Calculated properties

Within harmonic transition-state theory on optB88-vdW//rev-vdW-DF2, the reaction MoCp(CO)2(NO)* → Mo(CO)2(NO)* + (Cp)* on Mo(321) precovered with 10.8 NH per nm² (1.67 nm² cell) (remark: the same calculation in rev-vdW-DF2 missed its lab check on clean surfaces' barriers; the barrier may be far too high, as the path may not begin at the reactant's lowest pose; only an estimate, as no saddle converged; may be too fast, as any rise to the separated fragments isn't counted) is found to have a log10 of the reaction probability per collision from the gas (300 °C, if the layer doesn't block it) of -10.2.
Within optB88-vdW//rev-vdW-DF2, SiH3Cl* → SiH3* + Cl* on the Ni-terminated (100) surface of δ-Ni2Si (b < a < c setting) with 5.7 CO/nm² preadsorbed (1.05 nm² cell) (remark: not checked against measurements; the layer rearranges into a higher form than its reference, and a lower one may exist; it may split as it lands) is found to have a reaction energy (each species adsorbed separately) of 0.04 eV.
gaseous Si(tBu)Cl2 (name: (tert-butyl)dichlorosilicon) was studied in G0W0@ωB97X-D3(BJ)//ωB97X-D3(BJ) (remark: not checked against measurements), where its binding energy of occupied level 19 (counted from the highest, with levels of like energy grouped) equals 25.5 eV and its binding energy of occupied level 20 (counted from the highest, with levels of like energy grouped) equals 25.9 eV.
Within hybrid DFT (HSE06), Cu(Si) in 3C-CSi (space group F-43m, cubic) (3C polytype, charge 0, spin 3/2, about Td symmetry, nucleus: C with 3 Si at 1.86 Å and 1 Cu at 2.01 Å, 2.01 Å from the atom with the most spin, mean of 4 alike) is found to have a principal ¹³C hyperfine value (smallest in size) of 9.26 MHz, a principal ¹³C hyperfine value (middle in size) of 9.26 MHz, a principal ¹³C hyperfine value (largest in size) of 44.6 MHz and a core-polarization part of the isotropic ¹³C hyperfine coupling of -15.3 MHz.
Within ωB97M-V//ωB97X-D3(BJ), the gas-phase ligand-exchange reaction SiH2ClCH2CH3 + Zn(C2H5)2 → SiH2(CH2CH3)2 + Zn(C2H5)Cl (remark: not checked against measurements) is found to have a reaction enthalpy at 298 K of -68.1 kJ/mol, a Gibbs energy of reaction at 100 °C and 1 bar of -61.7 kJ/mol, a Gibbs energy of reaction at 200 °C and 1 bar of -60.2 kJ/mol, a Gibbs energy of reaction at 300 °C and 1 bar of -58.7 kJ/mol and a Gibbs energy of reaction at 400 °C and 1 bar of -57.2 kJ/mol.
Within rev-vdW-DF2//r2SCAN+rVV10, the etch step (*O)SiF3 + HCl(g) → *OH + SiClF3(g) (HCl breaking the last Si-O back bond; once the site has reacted with 2 HF; the site also has a dative bond to *NH2) on amorphous Si2N2O surface bearing 1.7 NH2 groups, 3.4 OH groups and 3.4 NH groups per square nanometer (at the Si that starts bonded to F at 1.64, F at 1.64, F at 1.67, N at 1.75 and O at 1.77 Å, whose 1.77 Å bond breaks, 1.18 nm² cell) (remark: r2SCAN+rVV10 missed its lab check on barriers; a higher saddle may lie on the way; its edge-sharing tetrahedra may be unusually reactive; one patch of a glass that a learned potential made; one site of one small amorphous model; the reference surface relaxed to a lower form; the surface is metastable, as it has a lower form) is found to have a transition-state energy (relative to the separated reactants) of 2.13 eV.
a parallel bilayer of BN sliding from Ab Bc to Ab Ca stacking (at -2% biaxial strain, sites lettered from the bottom, anions in capitals) was studied in optB86b-vdW (remark: not checked against measurements), where its peak interlayer shear stress equals 269 MPa.
A C atom (in C2CoNO3; bonded to O and Co; one of 2 alike) of the adsorbed product of the step Co(CO)3(NO) → Co(CO)2(NO)* + CO on (0001) face of beta-Si3N4 bearing 6.0 NH2 and 6.0 NH species per square nanometre (coverage 0.67 per nm²) was studied in r2SCAN on r2SCAN+rVV10 geometries (remark: the product may have lower forms), where its Bader charge of C (ground state) equals 0.94 e.